Simulation summary

formula	system	method	remark	core-level Cu 2p3/2 binding energy (from the Fermi level, calibrated to one measured line) [eV]	core-level Cu 2p3/2 binding-energy shift (relative to the substrate's own line) [eV]
bare Cu(111)	surface Cu atom (bonded to 9 Cu, and to B of the adsorbate; level with the adsorbate-free surface's top heavy atom; one of 2 alike) beside the adsorbed product of the step B2H6 → H* + B2H5* (B2H6 dissociates at its B-H bond), coverage 1.14 per nm²	RPBE ΔSCF on r2SCAN+rVV10 geometries	its lab check passed, but had no case like this; the product may have lower forms	932.82	0.01